freestanding (101)-oriented HfO2 thin film 8 cation layers thick, cut from the ferroelectric orthorhombic Pca2_1 phase, ε_biaxial = +3%, bare slab, polar axis ∥ [001] / r2SCAN+rVV10 (remark: not checked against measurements; it may have no barrier to the lower form; only metastable) / ⟨dM–O⟩ for μ_2-O at the negative polar surface: 1.97 angstrom / mean atoms-in-molecules (AIM) charge per O atom bonded to 2 cations at the negative (P−) polar face: -1.24 e / ⟨dM–O⟩ for μ_3-O at the negative polar surface: 2.16 angstrom / mean atoms-in-molecules (AIM) charge per O atom bonded to 3 cations at the negative (P−) polar face: -1.34 e